Calculated properties

[scalar-relativistic MP2] Fe–Ba pair (neutral atoms, isolated), lowest electronic state found, relative to the separate atoms (remark: not checked against measurements; far from CCSD(T), as second order isn't enough): E_int at R = 1.3 Å = 30.57 eV, E_int at R = 1.4 Å = 16.29 eV, E_int at R = 1.5 Å = 6.866 eV, E_int at R = 1.6 Å = 1.050 eV, E_int at R = 1.8 Å = -0.396 eV
[scalar-relativistic Hartree-Fock] Cu–Cs pair (neutral atoms, isolated), lowest electronic state found, relative to the separate atoms (remark: not checked against measurements): E_int at R = 0.8 Å = 449.9 eV, E_int at R = 0.9 Å = 272.3 eV, E_int at R = 1 Å = 167.4 eV, E_int at R = 1.1 Å = 105.8 eV, E_int at R = 1.2 Å = 68.67 eV, E_int at R = 1.3 Å = 45.61 eV
[scalar-relativistic CCSD(T)] Ru–Os pair (neutral atoms, isolated), lowest electronic state found, relative to the separate atoms (remark: not checked against measurements; less sure, as one determinant describes the pair poorly): E_int at R = 0.4 Å = 7588.9 eV
[scalar-relativistic PBE0] Cl–Sr pair (neutral atoms, isolated), lowest electronic state found, relative to the separate atoms (remark: not checked against measurements): E_int at R = 0.5 Å = 1237.1 eV, E_int at R = 0.6 Å = 707.3 eV, E_int at R = 0.7 Å = 443.0 eV, E_int at R = 0.8 Å = 291.6 eV, E_int at R = 0.9 Å = 194.7 eV, E_int at R = 1 Å = 129.3 eV
[scalar-relativistic PBE0] an isolated pair of neutral Ca and Mn atoms, lowest electronic state found, relative to the separate atoms (remark: not checked against measurements): E_int at R = 1.1 Å = 42.10 eV, E_int at R = 1.2 Å = 27.10 eV, E_int at R = 1.3 Å = 17.59 eV, E_int at R = 1.4 Å = 11.55 eV, E_int at R = 1.5 Å = 7.614 eV, E_int at R = 1.6 Å = 5.259 eV
[scalar-relativistic PBE0] Fe–Nb pair (neutral atoms, isolated), lowest electronic state found, relative to the separate atoms (remark: not checked against measurements): E_int at R = 1.2 Å = 30.37 eV, E_int at R = 1.3 Å = 16.12 eV, E_int at R = 1.4 Å = 7.746 eV, E_int at R = 1.5 Å = 3.136 eV, E_int at R = 1.6 Å = 0.782 eV, E_int at R = 1.8 Å = -1.099 eV
[scalar-relativistic CCSD(T)] an isolated pair of neutral Mg and Hf atoms, lowest electronic state found, relative to the separate atoms (remark: not checked against measurements; lacks spin-orbit coupling, which matters here): E_int at R = 0.9 Å = 158.7 eV, E_int at R = 1 Å = 107.0 eV, E_int at R = 1.1 Å = 71.80 eV, E_int at R = 1.2 Å = 48.59 eV, E_int at R = 1.3 Å = 33.43 eV, E_int at R = 1.4 Å = 23.14 eV
[scalar-relativistic r²SCAN] F–Fe pair (neutral atoms, isolated), lowest electronic state found, relative to the separate atoms (remark: not checked against measurements): E_int at R = 0.9 Å = 47.87 eV, E_int at R = 1 Å = 27.76 eV, E_int at R = 1.1 Å = 14.33 eV, E_int at R = 1.2 Å = 5.770 eV, E_int at R = 1.3 Å = 0.677 eV, E_int at R = 1.4 Å = -2.229 eV
[scalar-relativistic ωB97M-V] Al–As pair (neutral atoms, isolated), lowest electronic state found, relative to the separate atoms (remark: not checked against measurements): E_int at R = 1.1 Å = 45.70 eV, E_int at R = 1.2 Å = 30.64 eV, E_int at R = 1.3 Å = 20.34 eV, E_int at R = 1.4 Å = 13.11 eV, E_int at R = 1.5 Å = 8.018 eV, E_int at R = 1.6 Å = 4.484 eV
[scalar-relativistic LDA] Ga–Cs pair (neutral atoms, isolated), lowest electronic state found, relative to the separate atoms (remark: not checked against measurements): E_int at R = 1.3 Å = 56.77 eV, E_int at R = 1.4 Å = 39.19 eV, E_int at R = 1.5 Å = 27.13 eV, E_int at R = 1.6 Å = 18.81 eV, E_int at R = 1.8 Å = 8.986 eV, E_int at R = 2 Å = 4.114 eV
[scalar-relativistic ωB97M-V] Cr–La pair (neutral atoms, isolated), lowest electronic state found, relative to the separate atoms (remark: not checked against measurements): E_int at R = 0.7 Å = 636.1 eV, E_int at R = 0.8 Å = 390.4 eV, E_int at R = 0.9 Å = 237.5 eV, E_int at R = 1 Å = 144.3 eV, E_int at R = 1.1 Å = 89.69 eV, E_int at R = 1.2 Å = 56.42 eV
[scalar-relativistic PBE0] Al–Pb pair (neutral atoms, isolated), lowest electronic state found, relative to the separate atoms (remark: not checked against measurements; lacks spin-orbit coupling, which matters here): E_int at R = 1 Å = 134.8 eV, E_int at R = 1.1 Å = 86.92 eV, E_int at R = 1.2 Å = 57.13 eV, E_int at R = 1.3 Å = 38.10 eV, E_int at R = 1.4 Å = 25.56 eV, E_int at R = 1.5 Å = 17.08 eV